DFT results

According to r2SCAN+rVV10, the (2 1 0) surface of O4 Pb2 Pt1 [Pbam, no. 55] has a surface energy of 0.65 J/m².
At the r²SCAN level, the (1 1 0) surface of Mn1 Rh4 [I4/m, no. 87] shows a surface energy of 2.51 J/m².
According to r²SCAN, the (10-12) surface of Mg2 N2 Sr1 [P-3m1, no. 164] has a surface energy of 1.05 J/m².
At the r²SCAN level, the (2 3 0) surface of Al1 Ga3 N4 [Pmn2_1, no. 31] shows a surface energy of 2.06 J/m².
At the r²SCAN level, the (2 1 0) surface of As1 Pr1 Te1 [Pnma, no. 62] shows a surface energy of 0.71 J/m².
According to r2SCAN+rVV10, the (1 1 2) surface of tetragonal GeS2 [I-42d, no. 122] has a surface energy of 0.59 J/m².
At the GGA-PBEsol level, the (10-11) surface of Al3 Ni1 Zr2 [R-3m, no. 166] (nonmagnetic calculation) shows a surface energy of 1.91 J/m².
At the r2SCAN+rVV10 level, the (101) surface of ZnIn2SnP4 [I-42m] shows a surface energy of 0.97 J/m².
According to r²SCAN, the (0 0 1) surface of K1 Ni1 S3 Ti1 [P2_1/m, no. 11] has a surface energy of 0.32 J/m².
According to r²SCAN, the (0 0 1) surface of Mn1 Ni3 [I4/mmm, no. 139] has a surface energy of 2.34 J/m².
According to r2SCAN+rVV10, the (0 1 1) surface of Li4P2O8·4H2O [P2_1/c, no. 14] has a surface energy of 0.42 J/m².
According to r2SCAN+rVV10, the (1 1 2) surface of Fe5 Ge2 [C2/m, no. 12] has a surface energy of 1.65 J/m².
At the r²SCAN level, the (1 0 -1) surface of Pt1 Y2 Zn1 [P2_1/m, no. 11] shows a surface energy of 1.16 J/m².
At the r²SCAN level, the (1 0 0) surface of Cu4 In9 Nd11 [Cmmm, no. 65] shows a surface energy of 1.16 J/m².
According to r²SCAN, the (1 1 0) surface of pyrochlore Y2Hf2O7 has a surface energy of 1.25 J/m².
According to r²SCAN, the (1 1 2) surface of Ba2 Cu2 La1 O8 Ta1 [P4/mmm, no. 123] has a surface energy of 1.19 J/m².
According to r²SCAN, the (3 1 0) surface of Co1 V8 [I4/mmm, no. 139] has a surface energy of 2.80 J/m².
At the r²SCAN level, the (101) surface of Ta3O8 [Pmma] shows a surface energy of 0.75 J/m².
At the r²SCAN level, the (1 0 -2) surface of Cs1 H1 O4 Se1 [P2_1/c, no. 14] shows a surface energy of 0.16 J/m².
At the r²SCAN level, the (01-12) surface of Ag3 As1 Se3 [R3c, no. 161] shows a surface energy of 0.17 J/m².
At the r²SCAN level, the (111) surface of Ti2Co3Pt3 [Pmmm] shows a surface energy of 2.39 J/m².
According to r²SCAN, the (1 1 1) surface of Fe1 Nb4 P1 [P4/nbm, no. 125] has a surface energy of 2.65 J/m².
At the r²SCAN level, the (1 0 -1) surface of Mg1 O4 Te1 [P2/c, no. 13] shows a surface energy of 1.14 J/m².
According to r²SCAN, the (0 1 0) surface of Fe1 Ir1 O8 Sr4 [Cmmm, no. 65] has a surface energy of 0.75 J/m².
According to r²SCAN, the (1 3 2) surface of Ca5 N6 Si2 [C2/m, no. 12] has a surface energy of 1.15 J/m².
At the r²SCAN level, the (3 1 0) surface of Mn7 O12 Sm1 [Im-3, no. 204] shows a surface energy of 1.44 J/m².
According to r²SCAN, the (10-11) surface of As2 Cd1 O6 [P-31m, no. 162] has a surface energy of 0.91 J/m².
At the r²SCAN level, the (1 0 1) surface of Al1 Cu2 In1 S4 [I-4, no. 82] shows a surface energy of 0.54 J/m².
According to r²SCAN, the (0 1 1) surface of Ga1 P1 S2 Se2 [P222, no. 16] (remark: perhaps lowered by a distortion) has a surface energy of 0.25 J/m².
At the r²SCAN level, the (10-12) surface of N3 Y2 Zr1 [P-3m1, no. 164] shows a surface energy of 1.27 J/m².
At the r²SCAN level, the (301) surface of KInSe2 [I4/mcm] shows a surface energy of 0.32 J/m².
At the r²SCAN level, the (1 1 1) surface of F6 Sr1 Zr1 [Cmme, no. 67] shows a surface energy of 0.56 J/m².